When In on Si's site next to a vacancy of Si in diamond cubic Si [Fd-3m] (charge 0, spin 1/2, about C2h symmetry, nucleus: Si with 3 Si at 2.34 to 2.39 Å and 1 In at 2.86 Å, 3.81 Å from the atom with the most spin, mean of 4 alike) is calculated with PBEsol on HSE06 geometries (remark: sensitive to the k-mesh; rough, as it's sensitive to the k-mesh; the isotropic part lacks core polarization), the isotropic hyperfine constant a(²⁹Si) is -39.4 MHz and the A_dip(²⁹Si) (A∥ = A_iso + 2A_dip) is -5.03 MHz. We ran r²SCAN on HSE06 geometries on the complex formed by a N monovacancy and C on the Si site in β-trisilicon tetranitride [#176] (charge -2, spin 1/2, on the N site with 3 Si at a mean 1.74 Å, about C1 symmetry, nucleus: Si with 4 N at 1.72 to 1.77 Å, 3.05 Å from the atom with the most spin) (remark: the isotropic part lacks core polarization) and found that its isotropic hyperfine constant a(²⁹Si) is -28.1 MHz and its A_dip(²⁹Si) (A∥ = A_iso + 2A_dip) is -2.83 MHz. When a silicon–oxygen divacancy in quartz (silicon dioxide) [#154] (charge +1, spin 1/2, about C1 symmetry, nucleus: Si with 4 O at 1.60 to 1.64 Å, 4.33 Å from the atom with the most spin) is calculated with PBEsol on HSE06 geometries (remark: this charge is never the stable one; the isotropic part lacks core polarization), the isotropic hyperfine constant a(²⁹Si) is 1.99 MHz and the A_dip(²⁹Si) (A∥ = A_iso + 2A_dip) is -0.28 MHz. When the complex formed by a Si monovacancy and Cl on the C site in 4H-carborundum (4H polytype, charge +1, spin 1, on the hexagonal site of Si and the quasi-cubic site of C, about Cs symmetry, nucleus: Si with 4 C at 1.83 to 1.91 Å, 3.18 Å from the atom with the most spin, mean of 2 alike) is calculated with DD-PBE0 on HSE06 geometries (remark: the isotropic part lacks core polarization), the isotropic hyperfine constant a(²⁹Si) is 9.31 MHz and the A_dip(²⁹Si) (A∥ = A_iso + 2A_dip) is -0.24 MHz.